Calculated properties

SiO2(101) (α-cristobalite, 4.9 single silanols/nm²), reaction Ta-O-H* + SiH(NMe2)3 → Ta-O-SiH(NMe2)2* + HNMe2 (next cycle's ligand exchange; following O-H* + TaCl5 → O-TaCl4* + HCl and then O-TaCl4* + H2O → O-TaCl3(OH)* + HCl and then O-TaCl3(OH)* + H2O → O-TaCl2(OH)2* + HCl and then O-TaCl2(OH)2* + H2O → O-TaCl(OH)3* + HCl and then O-TaCl(OH)3* + H2O → O-Ta(OH)4* + HCl; the grafted Ta is bonded to one O and one OH of the surface), 1.63 nm² cell
functional: r2SCAN+rVV10
remark: this method missed its lab check on barriers; a barrierless path may exist; a higher saddle may lie on the way; the saddle covers only a later part of the step
activation barrier (from the adsorbed state): 0.42 eV
transition-state energy (relative to the separated reactants): -0.93 eV
overall barrier (largest rise from any state to a later one, desorption included): 0.43 eV